First-principles data

When hydrogen at an interstitial site near the interface of nitrided SiO2 with the polar basal faces of 4H-SiC (4.9 Å into the 4H-SiC from interface 1, the Si face, (0001), of 4H-SiC against nitrided SiO2, bonded to 1 C + 1 Si at charge +1, bonded to 2 Si at charge -1) is calculated with HSE06 (remark: one site in one model; a metastable level; its depth differs with its charge; this method missed its lab check; includes rebonding), the vertical level above valence band of 4H-SiC (charge 0 to -1) is 1.96 eV, the relaxation energy after the vertical transition (charge 0 to -1) is 0.78 eV, the vertical level above valence band of 4H-SiC (charge -1 to 0) is 0.52 eV, the relaxation energy after the vertical transition (charge -1 to 0) is 0.66 eV and the mass-weighted displacement ΔQ between the charge states (0/-1) is 4.1 amu^½ Å.